Calculated properties

a single Mo adatom on Cu(110) under 1.5% of biaxial compression | transition-state theory on PBEsol with r2SCAN+rVV10's prefactor (remark: not checked against measurements; the adatom is metastable, as it's lower once it enters or rearranges the surface; functionals disagree on its spin; the prefactor is assumed, and may be tenfold off) | rate per path of exchange with a surface atom (25 °C) 1.8e+10 s⁻¹ | rate per path of exchange with a surface atom (100 °C) 4.4e+10 s⁻¹
gas-phase reaction Co(MeCp)(cod) + NH3 → Co(NH2)(cod) + MeCpH, cod: 1,5-cyclooctadiene | r2SCAN-D4//PBE0-D3(BJ) (remark: not checked against measurements; the saddle lies below the separated products; the products need a change of spin; the barrier from the reactants' complex may be much higher) | activation enthalpy at 298 K (one step, from separated reactants) 195.1 kJ/mol
V_O near the a-Al$_2$O$_3$/a-InGaZnO$_4$ interface, 6.4 Å into the amorphous InGaZnO4 from interface 1, total charge 0, reaction: the O vacancy + H2 → 2 H on its cations | r2SCAN+rVV10 (remark: one path at one site in one model; an end point may not be fully relaxed; not checked against measurements) | energy of the initial state relative to the neutral site alone and H2 in the gas 0.32 eV
P21/c monoclinic phase of ZrO$_2$ with La dopants on 6.25% of cation sites and V co-dopants on 6.25%, zero external stress, random alloy modelled by one Zr$_{28}$La$_2$V$_2$O$_{64}$ SQS | r2SCAN+rVV10 | effective coordination number of La 6.5 | mean bond length of La 2.364 Å | effective coordination number of Zr 6.4 | mean bond length of Zr 2.133 Å | effective coordination number of V 4.3 | mean bond length of V 1.808 Å
the gas-phase reaction Ru(dmbd)(CO)3 → Ru(dmbd)(CO)2 + CO, dmbd: 2,3-dimethylbutadiene | ωB97M(2)//PBE0-D3(BJ) (remark: this method missed its lab check) | bond dissociation enthalpy at 298 K 178.0 kJ/mol
aqueous cleavage of the Si-N bond of Si(NH2)2(OH)-NHSiH3 (a cluster model of silicon nitride) by acetic acid, extra explicit waters: 3, etchant: 1 M, mechanism: associative | ωB97M-V/SMD//B3LYP-D4 (remark: this method missed its lab check) | Gibbs energy of the seventh transition state relative to the separated reactants (Si-N breaks, 25 °C) 11.3 kJ/mol | Gibbs energy of the product complex relative to the separated reactants (25 °C) -49.1 kJ/mol
a vacancy of S in free-standing monolayer 1T-PtS2 | rev-vdW-DF2 (remark: such values missed their lab check) | transition level above valence band (+1/0) 0.05 eV | transition level below conduction band (+1/0) 1.71 eV | transition level relative to the vacuum level (+1/0) -6.52 eV | transition level above valence band (0/-1) 1.77 eV | transition level below conduction band (0/-1) -0.01 eV | transition level relative to the vacuum level (0/-1) -4.79 eV
Ge(001) surface with a 2×1 surface unit cell and H termination, reaction SiCl2(g) + H* → SiHCl2* (insertion in a surface bond) at a surface Sn atom next to Ge, 2.56 nm² surface cell | transition-state theory on RPBE//r2SCAN+rVV10 (remark: not checked against measurements) | log10 of the rate of crossing the barrier in s⁻¹ (from the gas at 1 Torr, per free site, 300 °C) -2.5 | log10 of the rate of crossing the barrier in s⁻¹ (from the gas at 1 Torr, per free site, 400 °C) -1.9 | log10 of the rate of crossing the barrier in s⁻¹ (from the gas at 1 Torr, per free site, 500 °C) -1.5
GaN (wurtzite), Mg content 25% and W content 8.33% of cation sites, zero external stress, random alloy modelled by one Ga$_{32}$Mg$_{12}$W$_4$N$_{48}$ SQS | r2SCAN+rVV10 | effective coordination number of N 3.7 | mean bond length of N 1.958 Å
reaction Ti(C$_2$H$_5$)Br$_3$* + H* → TiBr$_3$* + C$_2$H$_6$* on Al-terminated γ-TiAl(110) | harmonic transition-state theory on r2SCAN+rVV10//rev-vdW-DF2 (remark: the same calculation in rev-vdW-DF2 missed its lab check on barriers; a much lower path may exist; the slab's lower magnetic state isn't used) | log10 of the forward rate constant in s⁻¹ (200 °C, per site at unit coverages) -1.3 | log10 of the forward rate constant in s⁻¹ (300 °C, per site at unit coverages) 1.3 | log10 of the forward rate constant in s⁻¹ (400 °C, per site at unit coverages) 3.2
polar Pca2₁ phase of ZrO$_2$ with 6.25 cat.% Sc and compensating vacancies on 1.56% of O sites, unstressed, one Zr$_{30}$Sc$_2$O$_{63}$ SQS, uniform polarization inversion, SA-type oxygen displacement across the cation planes, Pbcm structure on the path | r2SCAN+rVV10 (remark: not checked against measurements) | switching barrier 132.6 meV per formula unit | energy of the reversed state relative to the start, with the dopants left in place 1.5 meV per formula unit | spontaneous polarization (half the charge switched along c) 66.4 μC/cm²
gas-phase reaction MoF6 + cyclo[CH2SiH2CH2SiH2] → Mo(CH2SiH2CH2SiH2F)F5, second reactant: a molecular model of a carbosilane ring of two Si; surface modeled: a low-k organosilicate | transition-state theory with Eckart tunneling on r2SCAN-D4//ωB97X-D3(BJ) (remark: not checked against measurements) | log10 of the rate constant in cm³ molecule⁻¹ s⁻¹ (100 °C, high-pressure limit) -33.0 | log10 of the rate constant in cm³ molecule⁻¹ s⁻¹ (200 °C, high-pressure limit) -29.2 | log10 of the rate constant in cm³ molecule⁻¹ s⁻¹ (300 °C, high-pressure limit) -26.7 | log10 of the rate constant in cm³ molecule⁻¹ s⁻¹ (400 °C, high-pressure limit) -24.9
wurtzite ZnO, $\mathrm{Si_{Zn}}$-$\mathrm{Va_{Zn}}$ associate, charge +1, spin 1/2, about C1 symmetry, nucleus: Zn with 4 O at 1.94 to 2.00 Å, 2.0 Å from the atom with the most spin, the higher in isotropic coupling's size of 2 such | r2SCAN on HSE06 geometries (remark: the isotropic part lacks core polarization) | isotropic ⁶⁷Zn hyperfine coupling a -20.2 MHz | axial ⁶⁷Zn hyperfine coupling b (A∥ = a + 2b) -2.39 MHz
first intermediate in the aqueous cleavage of the Ta-O bond of TaO(OH)2-OTaO(OH)2 (a cluster model of Ta2O5) by NH2OH (by its O), 3 further explicit waters, etchant at 1 mol/L, a path on which the metal first binds the new group; at this point: with the bond whole and a new group other than water on the metal | ωB97M-V/SMD//B3LYP-D4 | Ta-O Wiberg bond order (bond to the leaving group) 0.91 | intrinsic atomic orbital charge on the central Ta 1.96 e | intrinsic atomic orbital charge on the leaving O -0.83 e
Mo(110), with half a layer of O in threefold hollows (2×1), Cl atom (bonded to Ti; one of 2 alike) of intact adsorbed TiCl4, coverage 0.89 per nm² | RPBE ΔSCF on r2SCAN+rVV10 geometries (remark: its lab check passed, but had no case like this; partly dissociated, with a bond stretched by over 18%; at best metastable, as a reacted form is lower) | core-level Cl 2p3/2 binding energy (from the Fermi level, calibrated to one measured line) 197.98 eV
RhCl(PF₃)₂ + HCl → RhHCl₂(PF₃)₂ (gas phase, oxidative addition) | CCSD(T)//ωB97X-D3(BJ) (remark: the same calculation in ωB97M-V missed its lab check on transition metals' reaction enthalpies) | reaction enthalpy at 298 K -53.6 kJ/mol
Os(C$_5$H$_5$)$_2$(cr), molecular crystal, space group Pnma, 4 formula units per primitive cell, hypothetical packing copied from the Ru analogue | rev-vdW-DF2 (remark: this method missed its lab check on differences between like compounds; probably too high, as the crystal has no thermal expansion or disorder) | sublimation entropy at 298 K and 1 bar 182 J/(mol K)
(0001) surface of β-Si$_3$N$_4$ with NH$_2$ and NH coverages of 6.0 and 6.0 nm⁻², C atom (in C2H7NSi; bonded to 3 H and N; one of 2 alike) of the adsorbed product of the step N-H* + N-SiH(NMe2)2* → (N)2SiH(NMe2)* + HNMe2 (earlier: SiH(NMe2)3 binds at N-H and loses NMe2 as HNMe2), surface concentration Γ = 0.67 nm⁻² | r2SCAN ΔSCF on r2SCAN+rVV10 geometries (remark: not checked against measurements; the product may have lower forms) | core-level C 1s binding-energy shift (relative to C bonded to 3 H and N in gaseous SiH(NMe2)3) -1.17 eV | initial-state part of the C 1s shift (relative to C bonded to 3 H and N in gaseous SiH(NMe2)3) -0.30 eV | final-state (screening) part of the C 1s shift (relative to C bonded to 3 H and N in gaseous SiH(NMe2)3) -0.87 eV
the reaction Co(CO)2(NO)* → Co(CO)(NO)* + CO* on Al/Co-terminated CoAl(110) | RPBE//rev-vdW-DF2 | activation barrier from the adsorbed reactant 0.27 eV
gas-phase dissociation AlMe(O2CH) → AlMe + O2CH | ωB97M-V//ωB97X-D3(BJ) (remark: not checked against measurements) | bond dissociation energy at 0 K 4.09 eV
PF$_3$/Pt(111) | optB88-vdW//rev-vdW-DF2 (remark: the same calculation in rev-vdW-DF2 missed its lab check on binding energies) | harmonic free energy of adsorption at 10 Pa (200 °C) -0.43 eV | harmonic free energy of adsorption at 10 Pa (300 °C) -0.17 eV | harmonic free energy of adsorption at 10 Pa (400 °C) 0.07 eV
sandwich of non-crystalline SiO$_2$ between TiN(001) slabs (oxygen content raised by 1.7 atoms per nm²), Ti atom (bonded to 6 N at 2.10 to 2.14 Å; 4.2 Å into the electrode from the electrode's outer plane) in a stack | DFT-r2SCAN (remark: one small model of the interface) | Bader charge of Ti (ground state) 1.81 e
CH$_3$C(C)CHC(C)CH$_2$(a) → CH$_3$C(C)CHC(C)CH(a) + H(a) on the Ru(0001) facet | harmonic transition-state theory on optB88-vdW//rev-vdW-DF2 (remark: the same calculation in rev-vdW-DF2 missed its lab check on barriers) | log10 of the forward rate constant in s⁻¹ (200 °C) 6.0 | log10 of the forward rate constant in s⁻¹ (300 °C) 7.3 | log10 of the forward rate constant in s⁻¹ (400 °C) 8.2 | log10 of the backward rate constant in s⁻¹ (300 °C, per site at unit coverages) 8.7
O vacancy at the 180° domain boundary on the (010) plane in polar Pca2₁ ZrO$_2$, Pbca-type wall (tetragonal X$_2$⁻ mode changes sign, polar layers in register), net charge +2, defect at fractional position (0.25, 0.25, 0.25) of the nonpolar parent, O site with CN = 4, wall area 54 Å² per defect, wall migration by the shift-across path (O crosses the cation plane) | r2SCAN+rVV10 (remark: not checked against measurements) | barrier for the same area of wall without the defect 0.656 eV
cleavage of the Ga–O bond by H$_3$PO$_4$ in water for the Ga(OH)$_2$(H$_2$O)-OGa(OH)$_2$(H$_2$O) cluster model of Ga$_2$O$_3$, 3 extra explicit H2O, [etchant] = 1 M, incoming ligand coordinates to the metal first | ωB97M-V/C-PCM//B3LYP-D4 (remark: this method missed its lab check; the change with temperature is unreliable; the metal has fewer neighbors than in many solids, so may react far more easily than its film; the metal may hold too few waters; ωB97M-V's barriers on metals are below measured ones; forms with a further bridge, which can be much lower, were left out) | log10 of the Eyring rate per bond in s⁻¹ (80 °C, 1 mol/L of etchant) 6.2 | log10 of the Eyring rate per bond in s⁻¹ (160 °C, 1 mol/L of etchant) 7.4
isolated B⁰–Xe⁰ atom pair, lowest-energy electronic solution found, vs. two non-interacting atoms | scalar-relativistic MP2 (remark: not checked against measurements) | interaction energy (2 Å apart) 1.732 eV | interaction energy (2.2 Å apart) 0.936 eV | interaction energy (2.4 Å apart) 0.506 eV | interaction energy (2.6 Å apart) 0.262 eV | interaction energy (2.8 Å apart) 0.120 eV | interaction energy (3 Å apart) 0.040 eV
α-cristobalite SiO$_2$(101) with 4.9 single Si-OH groups per nm², reaction O-H* + W(NtBu)2(NMe2)2 → O-W(NtBu)2(NMe2)* + HNMe2 (first ligand exchange), 1.63 nm² surface cell | rev-vdW-DF2//r2SCAN+rVV10 (remark: not checked against measurements) | adsorption energy before reaction (negative if bound) -1.06 eV | reaction energy (from the separated reactants to the separated products) -1.01 eV | reaction energy (from the separated reactants to the separated products, at the best site found) -1.18 eV | reaction energy (from the separated reactants to the adsorbed products, before desorption) -1.50 eV | desorption energy of the gaseous product 0.49 eV
the aqueous conversion of [MoO3(C2H3O2)]⁻ (tetrahedral, singlet, ligand bound by 1 carboxyl O) to [MoO2(C2H3O2)(OH)2(H2O)]⁻ (octahedral, singlet, ligand bound by 1 carboxyl O), balanced by liquid water; ligand, in any protonation state: acetate | r2SCAN-D4/SMD//B3LYP-D4 with no outer waters (remark: not checked against measurements) | standard Gibbs energy change at 25 °C 8.5 kJ/mol
Si$_{0.5}$Ge$_{0.5}$(100)-(2×1) with one Cl per dimer atom, after substituting F for 3.3 Cl per nm², 1.23 nm² surface cell | r2SCAN+rVV10 (remark: one random arrangement of the alloy; this method missed its lab check on level shifts) | highest occupied level of the slab's upper half (relative to vacuum) -6.60 eV | lowest unoccupied level of the slab's upper half (relative to vacuum) -5.35 eV
gaseous Au(OH)⁻, doublet, anion of: hydroxogold | ωB97X-D3(BJ) | Au-O distance 2.113 Å
amorphous oxide of In and Zn in the atomic ratio 1:1, O atom (bonded to 4 In at 2.10 to 2.22 Å), defect-free, melt-quenched sample 1 | r2SCAN with semicore states (remark: such values missed their lab check; a learned potential made the glass) | quadrupole coupling C_Q of ¹⁷O -1.65 MHz
monoclinic HfO$_2$ in P2$_1$/c, No. 14, $\mathrm{Va_{O}}$-$\mathrm{Va_{O}}$ associate, most stable geometry for each charge state | DD-r2SCAN (remark: the pair may not be bound; not checked against measurements) | lowest principal value of the elastic dipole (positive if it expands the crystal) (charge +2, Fermi level at the valence band top) -5.5 eV | middle principal value of the elastic dipole (positive if it expands the crystal) (charge +2, Fermi level at the valence band top) -2.0 eV | highest principal value of the elastic dipole (positive if it expands the crystal) (charge +2, Fermi level at the valence band top) 5.8 eV